Computed values

Formula & Case & Theory & Remark & Result \\
\hline
β-Si3N4(0001) with 6.0 OH and 6.0 NH per nm², carrying the product of O-H* + MoO2(acac)2 → O-MoO2(acac)* + Hacac & reaction MoO2(acac)* + H2 → MoHO(OH)(acac)*, 1.50 nm² slab cell, gas phase at 10 Pa & transition-state theory on HSE06-D3(BJ)//r2SCAN+rVV10 & not checked against measurements; the product can fall back, so it assumes a further step that takes 1 s; the slab has a lower form; with estimated vibrations & log10 of the net rate per site in s⁻¹ at 150 °C, ignoring competing reactions -16.5; log10 of the net rate per site in s⁻¹ at 250 °C, ignoring competing reactions -14.8; log10 of the net rate per site in s⁻¹ at 350 °C, ignoring competing reactions -14.3; log10 of the net rate per site in s⁻¹ at 450 °C, ignoring competing reactions -14.0 \\
amorphous SiO$_{2}$ with 4.1 OH/nm² & reaction [C4H7O2]* + Mo(CO)6 → [C4H7O2]Mo(CO)5* + CO at a full inhibitor layer of butanoic acid (bound by nPrCOOH + OH* → C4H7O2* + H2O; 3.4 per nm²), 1.45 nm² slab cell, gas phase at 10 Pa & transition-state theory on HSE06-D3(BJ)//r2SCAN+rVV10 & not checked against measurements; an unconfirmed saddle; one patch of a glass that a learned potential made; the separated products may be too high; the slab has a lower form; with estimated vibrations & log10 of the net rate per site in s⁻¹ at 150 °C, ignoring competing reactions -6.0; log10 of the net rate per site in s⁻¹ at 250 °C, ignoring competing reactions -4.8; log10 of the net rate per site in s⁻¹ at 350 °C, ignoring competing reactions -4.0 \\